Calculated properties

According to LDA, Mo2S3Se (space group P2/m) (remark: doubtful: it includes the strain energy of another functional's geometry) has a configurational energy (Pmm2 ordering taken as zero) of -1.589 meV per atom.